We ran HSE06 on Cl36 Mn1 Na18 V5 [P1̄] (remark: the magnetic order is undecided) and found that its max. atomic moment is 3.73 μB, its μ_0M is 0.10 T and its energy of the lowest non-ferromagnetic order relative to the ferromagnetic state is 0.0 meV per magnetic atom.
As measured, MnGa (L1_0, P4/mmm) has a saturation magnetisation of 0.78 T. When L10 MnGa [P4/mmm] is calculated with r2SCAN, the max. atomic moment is 3.44 μB, the μ_0M is 0.00 T, the abs((N_↑ − N_↓)/(N_↑ + N_↓)) at E_F is 0.00 % and the energy of the lowest non-ferromagnetic order relative to the ferromagnetic state is -73 meV per magnetic atom.
We ran r2SCAN on Hg3 Ni1 Pb1 [R3̄m] (remark: the magnetic order is undecided) and found that its max. atomic moment is 0.08 μB, its μ_0M is 0.01 T, its abs((N_↑ − N_↓)/(N_↑ + N_↓)) at E_F is 4 % and its energy of the lowest non-ferromagnetic order relative to the ferromagnetic state is 0.0 meV per magnetic atom.
We ran r2SCAN on C1 La3 Sn1 [Pnma] (remark: the magnetic order is undecided) and found that its max. atomic moment is 0.06 μB, its μ_0M is 0.04 T and its abs((N_↑ − N_↓)/(N_↑ + N_↓)) at E_F is 29 %.
When Cu3 Hf1 O4 [C2/m] is calculated with r2SCAN, the max. atomic moment is 0.60 μB, the μ_0M is 0.00 T and the energy of the lowest non-ferromagnetic order relative to the ferromagnetic state is -11 meV per magnetic atom.
We ran r2SCAN on Ni8 Ru1 [I4/mmm] and found that its max. atomic moment is 1.55 μB, its μ_0M is 0.92 T, its abs((N_↑ − N_↓)/(N_↑ + N_↓)) at E_F is 55 % and its energy of the lowest non-ferromagnetic order relative to the ferromagnetic state is 79 meV per magnetic atom.
When Co3 Mn1 Si1 V1 [R3m] is calculated with r2SCAN, the max. atomic moment is 3.64 μB, the μ_0M is 0.99 T and the abs((N_↑ − N_↓)/(N_↑ + N_↓)) at E_F is 49 %.
When Co1 Cu2 Ti1 [Pmmn] is calculated with r2SCAN, the max. atomic moment is 0.93 μB, the μ_0M is 0.00 T, the abs((N_↑ − N_↓)/(N_↑ + N_↓)) at E_F is 0.00 % and the energy of the lowest non-ferromagnetic order relative to the ferromagnetic state is -24 meV per magnetic atom.
We ran r2SCAN on Zr3CoAl5 [P-3m1] and found that its max. atomic moment is 1.39 μB, its μ_0M is 0.00 T, its abs((N_↑ − N_↓)/(N_↑ + N_↓)) at E_F is 0.00 % and its energy of the lowest non-ferromagnetic order relative to the ferromagnetic state is -7 meV per magnetic atom.
When Mn1 W1 Zr1 [Imma] is calculated with r2SCAN, the max. atomic moment is 2.47 μB, the μ_0M is 0.00 T, the abs((N_↑ − N_↓)/(N_↑ + N_↓)) at E_F is 0.00 % and the energy of the lowest non-ferromagnetic order relative to the ferromagnetic state is -63 meV per magnetic atom.
We ran r2SCAN on Co2 Ir1 Ru2 Sc12 Sn1 [Immm] (remark: the magnetic order is undecided) and found that its max. atomic moment is 0.16 μB, its μ_0M is 0.00 T, its abs((N_↑ − N_↓)/(N_↑ + N_↓)) at E_F is 2 % and its energy of the lowest non-ferromagnetic order relative to the ferromagnetic state is 0.0 meV per magnetic atom.
When I3 In1 V1 [P6₃/mmc] is calculated with r2SCAN+rVV10, the max. atomic moment is 2.57 μB, the μ_0M is 0.00 T and the energy of the lowest non-ferromagnetic order relative to the ferromagnetic state is -93 meV per magnetic atom.
Experimentally, MnFe2O4 (Fd-3m) has an ordered moment of 4.6 μB (spinel, for Mn, 4.2 K, tetrahedral A-site average, about 81% Mn, rest Fe, neutron diffraction) and a saturation magnetisation of 0.52 T (spinel). When jacobsite (MnFe₂O₄) is calculated with r2SCAN+U, the max. atomic moment is 3.99 μB, the μ_0M is 0.75 T and the energy of the lowest non-ferromagnetic order relative to the ferromagnetic state is -170 meV per magnetic atom.
When MnVW6Se16 [Amm2] is calculated with r2SCAN+rVV10, the max. atomic moment is 2.41 μB and the μ_0M is 0.00 T.
We ran r2SCAN+U on CsMo(SO4)2 [P-3] (remark: the magnetic order is undecided) and found that its max. atomic moment is 1.80 μB, its μ_0M is 0.18 T and its energy of the lowest non-ferromagnetic order relative to the ferromagnetic state is 0.0 meV per magnetic atom.
When Cr2 O4 Zn1 [Fd3̄m] is calculated with r2SCAN+U, the max. atomic moment is 2.43 μB, the μ_0M is 0.00 T and the energy of the lowest non-ferromagnetic order relative to the ferromagnetic state is -25 meV per magnetic atom.
We ran r2SCAN on Al1 Co2 Pa1 [Fm3̄m] and found that its max. atomic moment is 1.32 μB, its μ_0M is 0.37 T, its abs((N_↑ − N_↓)/(N_↑ + N_↓)) at E_F is 68 % and its energy of the lowest non-ferromagnetic order relative to the ferromagnetic state is 137 meV per magnetic atom.
We ran r2SCAN+rVV10 on Ag1 In1 Mn2 Te4 [I4̄2m] and found that its max. atomic moment is 4.32 μB, its μ_0M is 0.00 T and its energy of the lowest non-ferromagnetic order relative to the ferromagnetic state is -67 meV per magnetic atom.
We ran r2SCAN on Ag7 Ga8 Mo1 S12 Te4 [P1] and found that its max. atomic moment is 2.76 μB, its μ_0M is 0.00 T and its energy of the lowest non-ferromagnetic order relative to the ferromagnetic state is -32 meV per magnetic atom.
We ran r2SCAN+rVV10 on Ag1 Co1 Te4 [P2₁/c] and found that its max. atomic moment is 0.79 μB, its μ_0M is 0.03 T, its abs((N_↑ − N_↓)/(N_↑ + N_↓)) at E_F is 50 % and its energy of the lowest non-ferromagnetic order relative to the ferromagnetic state is 19 meV per magnetic atom.
We ran r2SCAN on Ba3Sc10Ru8 [P4/mmm] (remark: the magnetic order is undecided) and found that its max. atomic moment is 0.08 μB, its μ_0M is 0.00 T and its abs((N_↑ − N_↓)/(N_↑ + N_↓)) at E_F is 8 %.
When B4 Fe1 Pr1 [Pbam] is calculated with r2SCAN (remark: 4f moments left out), the max. atomic moment is 2.22 μB, the μ_0M is 0.36 T, the abs((N_↑ − N_↓)/(N_↑ + N_↓)) at E_F is 27 % and the energy of the lowest non-ferromagnetic order relative to the ferromagnetic state is 8.5 meV per magnetic atom.
We ran r2SCAN+U on Hf1 Ni1 O6 Y2 [P2₁/c] and found that its max. atomic moment is 1.71 μB, its μ_0M is 0.00 T and its energy of the lowest non-ferromagnetic order relative to the ferromagnetic state is -3 meV per magnetic atom.
We ran r2SCAN+U+rVV10 on Cr1 Ni1 O4 [R3̄] and found that its max. atomic moment is 1.63 μB, its μ_0M is 0.00 T and its energy of the lowest non-ferromagnetic order relative to the ferromagnetic state is -53 meV per magnetic atom.
We ran r2SCAN on Gd2 H2 K1 S2 [I4/mmm] (remark: the magnetic order is undecided) and found that its max. atomic moment is 7.00 μB, its μ_0M is 0.00 T, its abs((N_↑ − N_↓)/(N_↑ + N_↓)) at E_F is 0.00 % and its energy of the lowest non-ferromagnetic order relative to the ferromagnetic state is -1 meV per magnetic atom.
We ran r2SCAN on defect pyrochlore Pb₄Ru₄O₁₃ and found that its max. atomic moment is 1.06 μB, its μ_0M is 0.00 T, its abs((N_↑ − N_↓)/(N_↑ + N_↓)) at E_F is 0.00 % and its energy of the lowest non-ferromagnetic order relative to the ferromagnetic state is -130.9 meV per magnetic atom.
When C2 Ta1 U1 [P6₃/mmc] is calculated with r2SCAN, the max. atomic moment is 0.98 μB, the μ_0M is 0.25 T, the abs((N_↑ − N_↓)/(N_↑ + N_↓)) at E_F is 85 % and the energy of the lowest non-ferromagnetic order relative to the ferromagnetic state is 27 meV per magnetic atom.
We ran r2SCAN on GdSiS3 [R-3] (remark: the magnetic order is undecided) and found that its max. atomic moment is 6.98 μB, its μ_0M is 0.65 T and its energy of the lowest non-ferromagnetic order relative to the ferromagnetic state is 0.0 meV per magnetic atom.
When Ca1 Sb4 V3 [Fmmm] is calculated with r2SCAN, the max. atomic moment is 1.75 μB, the μ_0M is 0.00 T and the abs((N_↑ − N_↓)/(N_↑ + N_↓)) at E_F is 0.00 %.
We ran r2SCAN+rVV10 on Ge1 Se1 Ti2 [Pmma] and found that its max. atomic moment is 0.74 μB, its μ_0M is 0.00 T, its abs((N_↑ − N_↓)/(N_↑ + N_↓)) at E_F is 0.00 % and its energy of the lowest non-ferromagnetic order relative to the ferromagnetic state is -41 meV per magnetic atom.
We ran r2SCAN on double perovskite Sr₂GdRuO₆ and found that its max. atomic moment is 6.82 μB, its μ_0M is 0.00 T and its energy of the lowest non-ferromagnetic order relative to the ferromagnetic state is -34 meV per magnetic atom.
We ran r2SCAN on Ni1 P20 Si9 Zn10 [I4̄] and found that its max. atomic moment is 0.91 μB, its μ_0M is 0.03 T, its abs((N_↑ − N_↓)/(N_↑ + N_↓)) at E_F is 98 % and its energy of the lowest non-ferromagnetic order relative to the ferromagnetic state is 11 meV per magnetic atom.